DFT results

We ran r²SCAN + Landauer transport on (101)-twinned MnP-type NiSi with Ni replaced by Ru at the twin boundary (GB solute coverage = 1.98 atoms nm⁻²) (remark: this method missed its lab check on pure metals' clean boundaries; a lower structure may exist; the solute hardly binds there; the solute's site lies off the boundary plane; may not be converged) and found that its change in specific resistance relative to the clean grain boundary is 0.92 fΩ m², its area-specific resistance is 2.59 fΩ m², its mean probability of electron backscattering at the interface is 61.9 % and its areal Landauer conductance is 0.2384 ×10¹⁵ S/m².

We ran LAK + Landauer transport on W substituted for Ti at the (131) twin boundary in TiSi2 (C54 structure) (solute coverage 2.74 nm⁻², axes a < b < c) (remark: the same calculation in r2SCAN missed its lab check on pure metals' clean boundaries; the solute hardly binds there; the solute's site lies off the boundary plane; may not be converged) and found that its change in specific resistance relative to the clean grain boundary is 0.64 fΩ m², its area-specific resistance is 2.55 fΩ m², its mean probability of electron backscattering at the interface is 61.5 % and its areal Landauer conductance is 0.2415 ×10¹⁵ S/m².

We ran r²SCAN + Landauer transport on Ta at the Σ9 (221)[1-10] symmetric tilt grain boundary in fcc Ir (replacing Ir, 1.13 solute atoms per nm²) (remark: this method missed its lab check on pure metals' clean boundaries; may not be converged) and found that its change in specific resistance relative to the clean grain boundary is 0.062 fΩ m², its area-specific resistance is 0.696 fΩ m², its mean probability of electron backscattering at the interface is 57.7 % and its areal Landauer conductance is 0.8285 ×10¹⁵ S/m².

We ran r²SCAN + Landauer transport on Co substituting for Ni at the Σ7 (321)[-111] symmetric tilt grain boundary in CsCl-type NiAl (1.09 solute atoms per nm²) (remark: this method missed its lab check on pure metals' clean boundaries; what a magnetic solute adds depends strongly on the functional; the functionals differ on the solute's moment; may not be converged) and found that its change in specific resistance relative to the clean grain boundary is 0.083 fΩ m², its area-specific resistance is 0.822 fΩ m², its mean probability of electron backscattering at the interface is 46.2 % and its areal Landauer conductance is 0.5617 ×10¹⁵ S/m².

We ran r²SCAN + Landauer transport on Mn guest atoms at the symmetric (11-24)[1-100] tilt boundary of hcp Ru (replacing Ru, 1.55 solute atoms per nm²) (remark: this method missed its lab check on pure metals' clean boundaries; what a magnetic solute adds depends strongly on the functional; may not be converged) and found that its change in specific resistance relative to the clean grain boundary is -0.036 fΩ m², its area-specific resistance is 0.707 fΩ m², its mean probability of electron backscattering at the interface is 55.5 % and its areal Landauer conductance is 0.7851 ×10¹⁵ S/m².

When Ni_Co at the Σ5 (310)[001] STGB in fluorite-type CoSi2 (GB solute coverage = 1.12 atoms nm⁻²) is calculated with r²SCAN + Landauer transport (remark: this method missed its lab check on pure metals' clean boundaries; a lower structure may exist; may not be converged), the change in specific resistance relative to the clean grain boundary is 0.060 fΩ m², the area-specific resistance is 2.41 fΩ m², the mean probability of electron backscattering at the interface is 65.8 % and the areal Landauer conductance is 0.2725 ×10¹⁵ S/m².

When the bcc Mo Σ3 (112)[1-10] coherent twin boundary with Sc at the boundary (replacing Mo, 1.37 solute atoms per nm²) is calculated with LAK + Landauer transport (remark: the same calculation in r2SCAN missed its lab check on pure metals' clean boundaries; the solute hardly binds there; the solute's site lies off the boundary plane; may not be converged), the change in specific resistance relative to the clean grain boundary is 0.112 fΩ m², the area-specific resistance is 0.788 fΩ m², the mean probability of electron backscattering at the interface is 47.6 % and the areal Landauer conductance is 0.6040 ×10¹⁵ S/m².

We ran r²SCAN + Landauer transport on Mo at the Σ3 (111)[1-10] symmetric tilt grain boundary (coherent twin) in fcc Rh (substituting for Rh, 3.2 solute atoms per nm²) (remark: this method missed its lab check on pure metals' clean boundaries; may not be converged) and found that its change in specific resistance relative to the clean grain boundary is 0.135 fΩ m², its area-specific resistance is 0.209 fΩ m², its mean probability of electron backscattering at the interface is 31.6 % and its areal Landauer conductance is 1.512 ×10¹⁵ S/m².

When Ag impurity at the bcc W Σ5 (310)[001] symmetric tilt GB (replacing W, 3.15 solute atoms per nm²) is calculated with r²SCAN + Landauer transport (remark: this method missed its lab check on pure metals' clean boundaries; may not be converged), the change in specific resistance relative to the clean grain boundary is 0.48 fΩ m², the area-specific resistance is 1.61 fΩ m², the mean probability of electron backscattering at the interface is 58.4 % and the areal Landauer conductance is 0.3623 ×10¹⁵ S/m².

When the fcc Cu Σ13 (320)[001] symmetric tilt GB with Ta at the boundary (replacing Cu, 1.45 solute atoms per nm²) is calculated with r²SCAN + Landauer transport (remark: this method missed its lab check on pure metals' clean boundaries; may not be converged), the change in specific resistance relative to the clean grain boundary is 0.296 fΩ m², the area-specific resistance is 0.414 fΩ m², the mean probability of electron backscattering at the interface is 32.5 % and the areal Landauer conductance is 0.7868 ×10¹⁵ S/m².

When Cl substituting for Cu at the Σ5 (310)[001] symmetric tilt grain boundary in θ-CuAl2 (2.2 solute atoms per nm²) is calculated with LAK + Landauer transport (remark: the same calculation in r2SCAN missed its lab check on pure metals' clean boundaries; may include another fault beside the boundary; the solute changed the boundary's structure; may not be converged), the change in specific resistance relative to the clean grain boundary is 0.762 fΩ m², the area-specific resistance is 1.29 fΩ m², the mean probability of electron backscattering at the interface is 53.8 % and the areal Landauer conductance is 0.4186 ×10¹⁵ S/m².

We ran r²SCAN + Landauer transport on substitutional Ru on the Al sublattice at the Σ11 (113)[1-10] symmetric tilt boundary in L12 Al3Sc (GB solute coverage = 1.81 atoms nm⁻²) (remark: this method missed its lab check on pure metals' clean boundaries; the solute hardly binds there; the solute's site lies off the boundary plane; the functionals differ widely on the added resistance; may not be converged) and found that its change in specific resistance relative to the clean grain boundary is 0.040 fΩ m², its area-specific resistance is 1.78 fΩ m², its mean probability of electron backscattering at the interface is 50.5 % and its areal Landauer conductance is 0.2839 ×10¹⁵ S/m².